Simulation summary

r²SCAN gives a neutral carbon vacancy in C2CrO6Tl (R-3) (30-atom cell, from the pure elements) (remark: doubtful) a ΔE_f of 5.7 eV.
r²SCAN gives a neutral Se vacancy in Cd4SSe2Te (Amm2) (32-atom cell, from the pure elements) a ΔE_f of 2.7 eV.
GGA-PBEsol predicts that a neutral copper vacancy (next to 4 Cu, 4 Mg and 4 Pd) in Cu3Mg2Pd3 (Pmmm) (32-atom cell, from the pure elements) has a ΔE_f of 1.0 eV.
PET-OMat-S (machine-learned potential) gives a neutral antimony-on-nickel antisite in LaNiSb2 (P4/nmm) (32-atom cell, from the pure elements) a ΔE_f of 2.0 eV.
SevenNet-l3i5 (machine-learned potential) gives a neutral barium interstitial in B3Ba4N6Na (Im-3m) (28-atom cell, from the pure elements) a ΔE_f of 3.7 eV.
DFT-LDA gives a neutral oxygen vacancy in BiCu6O8 (Fm-3m) (30-atom cell, from the pure elements) (remark: doubtful: it includes the strain energy of another functional's geometry) a ΔE_f of 2.5 eV.
GGA-PBEsol gives a neutral ruthenium-on-phosphorus antisite in P2Ru2Sr (I4/mmm) (25-atom cell, from the pure elements) a ΔE_f of 4.1 eV.
GGA-PBEsol gives a neutral Si vacancy (next to 1 Ge, 1 Si and 2 Sn) in Si2GeSn (Imm2) (32-atom cell, from the pure elements) a ΔE_f of 1.4 eV.
HSE gives a neutral hafnium vacancy in HfN4Y2Zr (P2/m) (64-atom cell, from the pure elements) (remark: doubtful: it includes the strain energy of another functional's geometry) a ΔE_f of 3.7 eV.
AM05 predicts that a neutral silicon-on-technetium antisite in SiTc (P213) (32-atom cell, Tc-rich) (remark: doubtful: it includes the strain energy of another functional's geometry) has a ΔE_f of 2.6 eV.
DFT-LDA predicts that the neutral copper interstitial in F6HgNa3 (R3) (30-atom cell, from the pure elements) (remark: doubtful: it includes the strain energy of another functional's geometry) has a ΔE_f of -4.2 eV.
r2SCAN+rVV10 predicts that a neutral indium vacancy (site 3 of 4) in As3Ga2In2P (Pm) (32-atom cell, from the pure elements) (remark: doubtful) has a ΔE_f of 3.6 eV.
r²SCAN predicts that a neutral silicon interstitial in CaSi3Zn4 (P4/mmm) (32-atom cell, from the pure elements) has a ΔE_f of 2.9 eV.
GGA-PBEsol gives a neutral yttrium vacancy in B2Os3Y (P6/mmm) (36-atom cell, from the pure elements) a ΔE_f of 4.7 eV.
GGA-PBEsol predicts that a neutral aluminum vacancy (site 1 of 2) in Al3In3N8Y2 (P-4) (32-atom cell, from the pure elements) has a ΔE_f of 9.2 eV.
r²SCAN predicts that a neutral germanium vacancy (site 2 of 2) in BaGe6Ir4 (I-42m) (33-atom cell, from the pure elements) (remark: doubtful) has a ΔE_f of 0.9 eV.
HSE gives a neutral tellurium vacancy (site 1 of 3) in Cd5Se3Te3Zn (P3m1) (36-atom cell, from the pure elements) a ΔE_f of 2.6 eV.
GGA-PBEsol predicts that a neutral phosphorus vacancy (next to 1 Al and 3 In) in Al3AsInP3 (R3m) (32-atom cell, from the pure elements) (remark: doubtful) has a ΔE_f of 2.4 eV.
DFT-LDA predicts that a neutral arsenic interstitial in Al4AsSb3 (I-42m) (32-atom cell, from the pure elements) (remark: doubtful: it includes the strain energy of another functional's geometry) has a ΔE_f of 2.2 eV.
HSE predicts that a neutral O interstitial in Rh2CuAgAl8 (P-1) (24-atom cell, from the pure elements) (remark: doubtful: it includes the strain energy of another functional's geometry) has a ΔE_f of -2.8 eV.
HSE predicts that a neutral arsenic-on-aluminum antisite (site 4 of 4) in Al8As7P (R3) (64-atom cell, from the pure elements) (remark: doubtful: it includes the strain energy of another functional's geometry) has a ΔE_f of 1.8 eV.
GGA-PBEsol gives a neutral Cd-on-Sn antisite in Cd2SnGeAs4 (I-42m) (32-atom cell, from the pure elements) a ΔE_f of 0.7 eV.
DFT-LDA predicts that the neutral carbon interstitial in AlGa5Sn (P4/mmm) (28-atom cell, from the pure elements) (remark: doubtful: it includes the strain energy of another functional's geometry) has a ΔE_f of 4.6 eV.
r²SCAN predicts that a neutral Rh vacancy in TiRhAl5 (P4/mmm) (28-atom cell, from the pure elements) has a ΔE_f of 3.4 eV.
WC gives a neutral H interstitial in BaAlP2O8 (P-3m1) (36-atom cell, from the pure elements) (remark: doubtful: it includes the strain energy of another functional's geometry) a ΔE_f of -1.4 eV.
optPBE-vdW predicts that a neutral palladium-on-copper antisite (site 3 of 4) in Cu8PdSc3 (P3m1) (36-atom cell, from the pure elements) (remark: doubtful: it includes the strain energy of another functional's geometry) has a ΔE_f of -0.7 eV.
HSE gives a neutral cesium vacancy in CsGaSe2 (C2/c) (32-atom cell, from the pure elements) (remark: doubtful: it includes the strain energy of another functional's geometry) a ΔE_f of 4.0 eV.
MACE-MPA-0 (machine-learned potential) gives a neutral oxygen vacancy in Ba7BiO2Sb2 (I4/mmm) (24-atom cell, from the pure elements) a ΔE_f of 6.0 eV.
rev-vdW-DF2 predicts that a neutral zirconium vacancy (site 1 of 3) in AlRu6Zr5 (Immm) (24-atom cell, from the pure elements) (remark: doubtful: it includes the strain energy of another functional's geometry) has a ΔE_f of 4.8 eV.
GGA-PBEsol predicts that a neutral tellurium-on-sulfur antisite in Pb6S2Se3Te (P-3m1) (48-atom cell, from the pure elements) has a ΔE_f of 0.6 eV.
HSE predicts that a neutral Pt-on-Mg antisite in Mg2Pt6B (P4/mmm) (36-atom cell, from the pure elements) (remark: doubtful: it includes the strain energy of another functional's geometry) has a ΔE_f of 3.4 eV.
SOGGA11 gives a neutral Cl-on-Br antisite in BrCl (Cmcm) (32-atom cell, Br-rich) (remark: doubtful: it includes the strain energy of another functional's geometry) a ΔE_f of -0.7 eV.